Computed values

Within r2SCAN, Y3InO6 (space group R-3) (at 600 K) is found to have a lattice thermal conductivity along the a axis of 6.1 W/m-K, a κL,b of 6.1 W/m-K and a κ_lat (c axis) of 5.6 W/m-K.
CaAg2MgF6 (space group #14) was studied in r2SCAN, where its shortest Mg–F bond length equals 1.98 angstrom, its shortest Ca–F bond length equals 2.23 angstrom and its shortest Ag–F bond length equals 2.40 angstrom.
Conduction electrons in CeHf3O8 (space group #2) was studied in r2SCAN + spin-orbit coupling (remark: The electrons are so heavy that they may hop rather than move in bands, which the calculation assumes), where its max. power factor/τ (T = 300 K) equals 0.26 ×10¹⁰ W/(m K² s), its max. power factor/τ (T = 600 K) equals 0.19 ×10¹⁰ W/(m K² s) and its max. power factor/τ (T = 900 K) equals 0.19 ×10¹⁰ W/(m K² s).
Within r2SCAN+rVV10, CdSbP (space group #5) (T/K = 300) is found to have an upper cut-off frequency enclosing 50% of the integrated spectral thermal conductivity κ(ω) for 100 nm grains of 41 cm^-1 and an upper cut-off frequency enclosing 90% of the integrated spectral thermal conductivity κ(ω) for 100 nm grains of 86 cm^-1.
zavaritskite (BiOF) was studied in r2SCAN, where its shortest Bi–O bond length equals 2.27 angstrom and its shortest Bi–F bond length equals 2.77 angstrom.
NaTm(SO4)2 (space group P21/m) (at 300 K) was studied in r2SCAN, where its lattice thermal conductivity along the a axis within a single 100 nm grain equals 1.8 W/m-K, its κL ∥ b (within one 100 nm grain) equals 1.8 W/m-K and its lattice thermal conductivity κL of an individual 100 nm crystallite along the c axis equals 0.74 W/m-K.
Within r2SCAN+rVV10, MgHg4S5 (space group #119) (remark: without LO-TO splitting) is found to have a highest phonon wavenumber at q = 0 (without LO–TO splitting) of 353 cm^-1.
Ba2AgTeO6 (space group #87) (T/K = 300) was studied in r2SCAN, where its cutoff frequency for 50% of the phonon heat transport equals 51 cm^-1 and its cutoff frequency for 90% of the phonon heat transport equals 165 cm^-1.
Within r2SCAN, purple plague (AuAl2) is found to have a √⟨u²⟩ per Cartesian component for Au at 0 K of 0.031 angstrom and a √⟨u²⟩ per Cartesian component for Al at 0 K of 0.052 angstrom.
Within r2SCAN and r2SCAN+rVV10, RbAu3Se2 (space group #164) is found to have a wavenumber of the highest-lying longitudinal polar phonon of 248 cm^-1.
Ag6MgF8 (space group #148) was studied in r2SCAN, where its average self-force constant of Ag equals 62 N/m, its average self-force constant of Mg equals 194 N/m and its average self-force constant of F equals 71 N/m.
Mo6Co7 (space group R-3m) (at 600 K) was studied in r2SCAN, where its force from third-order IFCs as % of that from second-order IFCs at classical thermal displacements equals 18, its percentage contribution of four-phonon processes to the scattering of heat-carrying phonons equals 11 and its Wigner coherence term as a percentage of total κL equals 6.
Electrons in AlPO4 (space group I-4) was studied in r2SCAN + spin-orbit coupling, where its thermopower at 300 K for a doping level of 1e+18 cm⁻³ equals -419 μV/K, its thermopower at 300 K for a doping level of 1e+19 cm⁻³ equals -227 μV/K and its thermopower at 300 K for a doping level of 1e+20 cm⁻³ equals -76 μV/K.
NaHSeO4 (space group #14) was studied in r2SCAN, where its average self-force constant of Na equals 45 N/m, its average self-force constant of H equals 222 N/m, its average self-force constant of Se equals 969 N/m and its average self-force constant of O equals 306 N/m.
Within r2SCAN, Ti3O3N2 (space group Cm) is found to have a C11 of 328 GPa, a C12 of 160 GPa, a C13 of 80.2 GPa, a C22 of 363 GPa, a C23 of 152 GPa and a C33 of 329 GPa.
Within r2SCAN+rVV10, Cu3(SeO3)2Br2 (space group #12) (T/K = 300) is found to have a lattice thermal conductivity κL of 1.7 W/m-K, an isotope-pure lattice thermal conductivity (LTC) of 1.7 W/m-K, a κ_lat (grain size 100 nm) of 1.3 W/m-K, a lattice thermal diffusivity of 0.82 mm²/s, a ρc_v of 2.06 MJ/(m³ K) and an anharmonic phonon linewidth as a percentage of phonon frequency (weighted by heat capacity) of 4.7.
AgInGeTe4 (space group #82) was studied in r2SCAN and r2SCAN+rVV10, where its low-frequency dielectric constant equals 13.7.
η-Mn3N2 was studied in r2SCAN, where its zero-point volume expansion equals 0.91 % of volume, its equilibrium volume at 300 K equals 10.73 Å³ per atom, its density at 300 K equals 5.97 g/cm^3, its bulk modulus without zero-point or thermal effects equals 135 GPa, its bulk modulus of elasticity at 0 K equals 131 GPa and its bulk modulus of elasticity at 300 K equals 129 GPa.
Mobile holes (h⁺) in NaI·2H2O (space group #2) was studied in r2SCAN + spin-orbit coupling, where its thermopower at 900 K for a doping level of 1e+18 cm⁻³ equals 794 μV/K, its thermopower at 900 K for a doping level of 1e+19 cm⁻³ equals 596 μV/K, its thermopower at 900 K for a doping level of 1e+20 cm⁻³ equals 397 μV/K and its thermopower at 900 K for a doping level of 1e+21 cm⁻³ equals 194 μV/K.
CaGe(PO4)2 (space group C2/c) was studied in r2SCAN, where its thermal expansion coefficient along the a axis at 300 K equals 15.7 ppm/°C, its linear thermal expansion coefficient αb at 300 K equals 3.7 ppm/°C and its αc(300 K) equals 10.5 ppm/°C.
SrAl2S4 (space group Fddd) (at 300 K) was studied in r2SCAN, where its median mean free path of heat-carrying phonons equals 52 nm, its median group velocity of heat-carrying phonons equals 2.8 km s⁻¹ and its median heat-carrier lifetime equals 17 ps.
Within r2SCAN, B2 ScAl is found to have a plasma energy ħω_p of 3.7 eV, an RMS Fermi speed of 0.52 ×10⁶ m/s, a logarithmic average phonon frequency ω_log of 19 meV, a root-mean-square phonon energy ħω_2 weighted by electron–phonon coupling of 24 meV, a λ⟨(ħω)²⟩ of 97 meV² and a phonon energy at 50% of the integrated e-ph coupling strength λ of 20 meV.
Within r2SCAN + spin-orbit coupling, conduction electrons in AgInTe2 (space group #122) (remark: The undoped crystal's own electrons and holes change the coefficient by 10 μV/K or more up to 10¹⁸ per cm³ at 900 K, and the second set's often at heavier doping and lower temperature too. Those values hang on the gap, and on giving electrons and holes the same relaxation time. r2SCAN usually makes a gap too narrow. HSE06 gives these bands a gap of 0.79 eV) is found to have a max. power factor/τ (T = 300 K) of 0.88 ×10¹⁰ W/(m K² s), a max. power factor/τ (T = 600 K) of 2.5 ×10¹⁰ W/(m K² s) and a max. power factor/τ (T = 900 K) of 7.8 ×10¹⁰ W/(m K² s).
CaGa4O7 (space group #31) was studied in r2SCAN, where its refractive index na (E ∥ a) equals 1.759, its n (E ∥ b) equals 1.751 and its refractive index nc (E ∥ c) equals 1.767.
LiMnF4·H2O (space group #62) was studied in r2SCAN+U, where its formation energy per atom equals -2.33 eV/atom.
Within r2SCAN, SrGe7P12 (space group #148) (T/K = 300) is found to have a force from third-order IFCs as % of that from second-order IFCs at classical thermal displacements of 16, a percentage contribution of four-phonon processes to the scattering of heat-carrying phonons of 18 and a Wigner coherence term as a percentage of total κL of 21.
Within r2SCAN + spin-orbit coupling, mobile holes (h⁺) in Sc2Se2S (space group #12) (remark: The undoped crystal's own electrons and holes change the coefficient by 10 μV/K or more up to 10¹⁸ per cm³ at 900 K, and the second set's often at heavier doping and lower temperature too. Those values hang on the gap, and on giving electrons and holes the same relaxation time. r2SCAN usually makes a gap too narrow. HSE06 gives these bands a gap of 1.41 eV) is found to have a max. power factor/τ (T = 300 K) of 5.0 ×10¹⁰ W/(m K² s), a max. power factor/τ (T = 600 K) of 14 ×10¹⁰ W/(m K² s) and a max. power factor/τ (T = 900 K) of 29 ×10¹⁰ W/(m K² s).
Pt2Sc2O7 (space group #227) was studied in r2SCAN, where its √⟨u²⟩ per Cartesian component for Pt at 298 K equals 0.044 angstrom, its √⟨u²⟩ per Cartesian component for Sc at 298 K equals 0.070 angstrom and its √⟨u²⟩ per Cartesian component for O at 298 K equals 0.066 angstrom.
SrMnO3 (space group #221) (T/K = 300) was studied in r2SCAN+U, where its force from third-order IFCs as % of that from second-order IFCs at classical thermal displacements equals 15, its percentage contribution of four-phonon processes to the scattering of heat-carrying phonons equals 13 and its Wigner coherence term as a percentage of total κL equals 7.
Within r2SCAN and HSE06, La3MnFeS7 (space group P63) is found to have a piezoelectric stress coefficient e33 maximized over crystal orientation of 1.55 C/m², a maximum d33 over all directions of 43.0 pC/N, a largest shear piezoelectric modulus d of 46.3 pC/N, an abs(dh) of 12.0 pC/N, a maximum longitudinal piezoelectric voltage coefficient g33* of 149 mV m/N and a largest squared thickness coupling factor of 13.8 %.
Within r2SCAN + spin-orbit coupling, mobile holes (h⁺) in LiScS2 (space group #166) is found to have a thermopower at 900 K for a doping level of 1e+18 cm⁻³ of 746 μV/K, a thermopower at 900 K for a doping level of 1e+19 cm⁻³ of 548 μV/K, a thermopower at 900 K for a doping level of 1e+20 cm⁻³ of 351 μV/K and a thermopower at 900 K for a doping level of 1e+21 cm⁻³ of 162 μV/K.
Within r2SCAN + spin-orbit coupling, Ba2Bi2O5 (space group #123) (remark: The undoped crystal's own electrons and holes change the coefficient by 10 μV/K or more up to 10²⁰ per cm³ at 300 K, up to 10²⁰ at 600 K and up to 10²⁰ at 900 K, and the second set's often at heavier doping and lower temperature too. Those values, of which some even have their sign reversed, hang on the overlap, and on giving electrons and holes the same relaxation time. r2SCAN can close a real gap. HSE06 gives these bands no gap) is found to have a Seebeck coefficient at zero doping and 300 K with 1/τ(E) ∝ DOS(E) of 3 μV/K, a Seebeck coefficient at zero doping and 600 K with 1/τ(E) ∝ DOS(E) of 6 μV/K and a Seebeck coefficient at zero doping and 900 K with 1/τ(E) ∝ DOS(E) of 10 μV/K.